crystal, space group, system, functional, remark, ballistic conductance divided by width (Gb/W) [G₀/nm], Sharvin conductance per unit area [×10¹⁵ S/m²], specific ballistic conductance (G/A) divided by its bulk value, conductivity normalised by its bulk value at the same constant τ, ballistic conductance relative to the clean film along the same crystal direction
tungsten disilicide (WSi2), "I4/mmm, tetragonal", "free-standing (110) slab, 1.14 nm thick,, slab of 5 atomic layers, ordered O adlayer (5.6 atoms/nm²) on the top surface, 300 K, transport along [1-1-1]", PBEsol on rescaled r2SCAN geometries, not checked against measurements, 5.91, 0.403, 2.40, 0.997, 0.897
niobium phosphide (NbP), "I4_1md, tetragonal", "free-standing (100) slab, 0.67 nm thick,, slab of 4 atomic layers, ordered O adlayer (2.6 atoms/nm²) on the top surface, 300 K, transport along [010]", PBEsol on rescaled r2SCAN geometries, not checked against measurements; functionals differ widely on its moments, 2.49, 0.290, 4.50, 2.30, 0.598